{"compound": "K₂PtTe₃", "space_group": "C2/m, #12", "method": "r2SCAN+rVV10", "formation energy [eV per atom]": -0.7}
{"compound": "AgHgVO₄", "space_group": "C2/c, #15", "method": "r2SCAN meta-GGA", "formation energy [eV per atom]": -1.5}
{"compound": "Sc₂SbS", "space_group": "Pnma, #62", "method": "r2SCAN meta-GGA", "formation energy [eV per atom]": -1.6}
{"compound": "LaGdUO₆", "space_group": "C2/m, #12", "method": "r2SCAN meta-GGA", "formation energy [eV per atom]": -3.7}
{"compound": "CrTi₄O₁₁", "space_group": "P2₁/m, #11", "method": "r2SCAN+rVV10", "formation energy [eV per atom]": -2.9}
{"compound": "Li₉W₁₁N₂₀", "space_group": "C2/m, #12", "method": "r2SCAN meta-GGA", "formation energy [eV per atom]": -0.8}
{"compound": "Hf₃TaN₂", "space_group": "Cmcm, #63", "method": "r2SCAN meta-GGA", "formation energy [eV per atom]": -1.2}
{"compound": "Na2Si25C24H15I", "space_group": "P1", "method": "HSEsol", "formation energy [eV per atom]": -0.3}